Ti(NMe2)4 adsorbed on Mo(110), with half a layer of O in threefold hollows (2×1), adsorbed as the whole molecule, 0.89 per square nanometre
functional: r²SCAN+rVV10
remark: at best metastable, as a reacted form is lower in r2SCAN+rVV10
deformation energy of the surface: 0.62 eV
deformation energy of the adsorbate: 2.68 eV
interaction energy of the deformed adsorbate and surface: -5.52 eV
nonlocal dispersion term of the adsorption energy: -1.32 eV

C15 ZrMo2 (Fd-3m), r2SCAN structure
functional: LAK + Boltzmann transport with a constant mean free path
remark: the same calculation in r2SCAN missed its lab check
ordinary weak-field Hall coefficient at 295 K (negative if electron-like): 0.126 ×10⁻¹⁰ m³/C

a-MoO3 with 4.1 OH/nm² (Mo native oxide model), reaction HfCpCl3 → Hf(C5H5)Cl2* + Cl* (HfCpCl3 = trichloro(cyclopentadienyl)hafnium), supercell area 1.46 nm², p_gas = 10 Pa
functional: transition-state theory on rev-vdW-DF2//r²SCAN+rVV10
remark: this method missed its lab check on sticking probabilities; from a constrained structure, not a true saddle; one patch of a glass that a learned potential made; the product can fall back, so it assumes a further step that takes 1 s; with estimated vibrations
log10 of the net rate per site in s⁻¹, ignoring competing reactions (150 °C): -4.8
log10 of the net rate per site in s⁻¹, ignoring competing reactions (250 °C): -6.8
log10 of the net rate per site in s⁻¹, ignoring competing reactions (350 °C): -8.1
log10 of the net rate per site in s⁻¹, ignoring competing reactions (450 °C): -9.1

reaction Rh(EtCp)(chd)* → Rh(cyclo[CH2CHCHCHCHCH])(EtCp)* + H* on Rh(211), chd: 1,3-cyclohexadiene
functional: harmonic transition-state theory on rev-vdW-DF2
remark: this method missed its lab check on barriers; a bond is so stretched that an adsorbate may be little more than its pieces; further bonds break past the saddle
log10 of the backward rate constant in s⁻¹ (300 °C, per site at unit coverages): -5.3

gaseous BCl2(NMe3), name: dichloro(trimethylamine)boron
functional: r²SCAN-D4//ωB97X-D3(BJ)
remark: not checked against measurements
vertical ionization energy: 6.47 eV
adiabatic ionization energy: 5.31 eV
adiabatic electron affinity (the anion is in loosely held pieces): -0.10 eV
anion vertical detachment energy (the anion is in loosely held pieces): 2.03 eV

non-crystalline In–Ga–Zn oxide with [In]:[Ga]:[Zn] = 3:1:1, O atom (bonded to 2 In, 1 Ga and 1 Zn; 2.79 Å from the defect) at an O vacancy holding two H (charge 0; as two H on metals; the missing O was bonded to 2 In and 2 Zn; nearest metals Zn at 1.9 Å, In at 2.2 Å, Zn at 2.5 Å, In at 2.5 Å and Zn at 3.0 Å)
functional: HSE06 on r²SCAN geometries
remark: such values missed their lab check; a learned potential made the glass
quadrupole coupling C_Q of ¹⁷O: 1.71 MHz

amorphous HfO2 with 6.7 OH per nm², reaction [C5H7O2]* + HfCp2Me2 → Me* + [C5H7O2]Hf(C5H5)2Me* (HfCp2Me2 = bis(cyclopentadienyl)dimethylhafnium) at a full inhibitor layer of acetylacetone (enol) (bound by Hacac + OH* → C5H7O2* + H2O; 3.3 per nm²), less one molecule per cell,, 1.19 nm² cell, gas at 10 Pa
functional: transition-state theory on rev-vdW-DF2//r²SCAN+rVV10
remark: not checked against measurements; a product has no bond to the surface, and might desorb; an unconfirmed saddle; one patch of a glass that a learned potential made; with estimated vibrations
log10 of the reverse rate constant in s⁻¹ (250 °C): 4.6

bare Ru(0001), surface Ru atom (bonded to 9 Ru, and to Si of the adsorbate; 0.1 Å above the adsorbate-free surface's top heavy atom; one of 2 alike) beside the adsorbed product of the step SiMe3* → SiMe2* + Me* (earlier: SiMe3(NMe2) dissociates at its bond to NMe2), coverage 0.99 per nm²
functional: PBEsol ΔSCF on r²SCAN+rVV10 geometries
remark: its lab check passed, but had no case like this; the product may have lower forms
core-level Ru 3d5/2 binding energy (from the Fermi level, calibrated to one measured line): 279.56 eV
core-level Ru 3d5/2 binding-energy shift (relative to the substrate's own line): -0.43 eV

polar orthorhombic ZrO2 with Si substituting for 6.25% of the cations, (111) epitaxial film, biaxial strain of 0%, alloy modelled by one Zr30Si2O64 SQS, spatially uniform switching by oxygen transit through the metal planes, via Pbcm
functional: r²SCAN+rVV10
volume per cation site (at the transition state): 33.37 Å³
calculated band gap (at the transition state): 4.3 eV

low-density a-InGaZnO4 (ρ = 5.24 g/cm³), 24 In atoms, pristine, quenched model 7
functional: r²SCAN with semicore states
remark: such values missed their lab check, which had only other elements; a learned potential made the glass
mean size of the quadrupole coupling C_Q of ¹¹⁵In (over all): 225 MHz
mean size of the quadrupole coupling C_Q of ¹¹⁵In (over the 4 bonded to 4 O): 313 MHz
mean size of the quadrupole coupling C_Q of ¹¹⁵In (over the 14 bonded to 5 O): 212 MHz
mean size of the quadrupole coupling C_Q of ¹¹⁵In (over the 6 bonded to 6 O): 198 MHz

clean Al(111), surface Al atom (bonded to 9 Al, and to Al of the adsorbate; 0.1 Å above the adsorbate-free surface's top heavy atom) beside intact adsorbed AlCl3, adsorption density 0.91 nm⁻²
functional: PBEsol ΔSCF on r²SCAN+rVV10 geometries
remark: its lab check passed, but had no case like this
core-level Al 2p3/2 binding energy (from the Fermi level, calibrated to one measured line): 72.49 eV
core-level Al 2p3/2 binding-energy shift (relative to the substrate's own line): -0.15 eV

fluorinated α-Al2O3(0001), with 10.2 F per nm², reaction Al(NMe2)2* + F* + HNMe2(g) → Al(NMe2)3* + HF(g) at a top Al atom (originally bonded to 3 F and 3 O), in a rebuilt form of the surface, 1.37 nm² cell
functional: ωB97M-V//r²SCAN+rVV10
remark: not checked against measurements; a state may be metastable; the starting site has a lower form; the surface has many rebuilt forms, and lower ones may exist
reaction energy of the ligand's uptake: 1.24 eV